| crystal | space group | functional | result |
|---|---|---|---|
| Rb3BiPu2O9 | P3m1 | r²SCAN | electron mass (in the ab plane) 5.6 m_e; electron mass (along c) 6.9 m_e |
| Sc6RhAl2 | P-62m | r²SCAN | resistivity times mean free path along worst axis 42.4 ×10⁻¹⁶ Ω m²; spin polarisation of current 15 % |
| CrNbTe5 | P2_1/m | r²SCAN+rVV10 | net moment 0.00 μB per atom |
| Sc6RuAs2 | P-62m | r²SCAN | states at the Fermi level 0.69 per eV per atom |
| CaAg2F4 | Cmmm | r²SCAN | distance to the next valence band 0.08 eV |
| RbBa2VF8 | P2/m | r²SCAN+U | site moments (V) 1.54 μB |
| DyErCl6 | C2 | r²SCAN+rVV10 | mean electron mass 1.30 electron masses |
| La2Mg3Ga2 | C2/m | r²SCAN | electrons per atom (filled shells, Ga 4p) 2.7; band centre from the Fermi level (filled shells, Ga 4p) -1.75 eV |
| InHfF5 | Immm | r²SCAN+rVV10 | hole mass (along a) 2.4 m_e; hole mass (along c) 13 m_e; hole mass (along b) 14 m_e |
| BaYInO4 | P2_1/c | r²SCAN | electron density of states mass 0.38 m_e; effective density of conduction states at 300 K 5.9e+18 per cm³; distance to the next conduction band 1.81 eV; hole mass 1.4 m_e; hole density of states mass 3.2 m_e; effective density of valence states at 300 K 1.4e+20 per cm³ |
| Ca2LaZn2Ge2 | R-3m | r²SCAN+rVV10 | absorption of a small sphere in water (400 to 700 nm) 19 μm²/μm³; absorption of a small sphere in water (700 to 1350 nm) 6.6 μm²/μm³ |
| FrKPo4 | P4/mmm | r²SCAN+rVV10 | nearest neighbours (Po–Po) 3.31 Å; nearest neighbours (K–Po) 3.68 Å; nearest neighbours (Fr–Po) 4.03 Å |